| Crystal | Symmetry | Theory | Crystal density [g/cm3] | E_compound − E_competing phases [meV/atom] | Cohesive energy [eV atom⁻¹] | measured |
|---|---|---|---|---|---|---|
| Ba3Al2P4 | C2/c | r²SCAN+rVV10 | 3.94 | 12 | 4.33 | Ba3Al2P4 (orthorhombic): density = 4.042 g/cm³ (200 K, calculated from X-ray cell) |